Computed values

With the Bethe-Salpeter equation (on r2SCAN's bands), we obtain for cubic Ge1 O6 Se2 (space group Pa-3, cubic) a lowest singlet exciton binding energy from the Bethe–Salpeter equation of 0.867 eV, an offset above S1 of the lowest singlet exciton that is not optically dark of 0.000 meV and an exciton singlet–triplet splitting of 878.6 meV.
With the Bethe-Salpeter equation (on r2SCAN's bands), we obtain for Cs2NaSbCl6 double perovskite a lowest singlet exciton binding energy from the Bethe–Salpeter equation of 0.859 eV, an energy of the first bright exciton relative to the lowest singlet exciton of 0.000 meV, an offset above S1 of the lowest singlet exciton that is not optically dark of 0.000 meV, a total oscillator strength of the first bright excitonic transition of 2.79 per nm³, a first bright exciton's oscillator strength in its most strongly absorbed polarisation of 2.8 per nm³ and an exciton singlet–triplet splitting of 1039.8 meV.